Computed values

Ti2Al3C4 (P63/mmc), (0001) surface plane; DFT-r2SCAN (remark: on the Al side of (0001), next to Al and C); barrier to splitting gaseous N2 in r2SCAN 1.51 eV; transition-state energy for splitting N2 in r2SCAN 1.507 eV
Ru5Ir4 (I4/mmm), (301) surface plane; DFT-r2SCAN (remark: on (301), next to Ir and Ru); barrier to splitting gaseous N2 in r2SCAN 0.85 eV; barrier to splitting adsorbed N2 in r2SCAN 1.51 eV; transition-state energy for splitting N2 in r2SCAN 0.85 eV; energy of N2's fragments side by side in r2SCAN -1.77 eV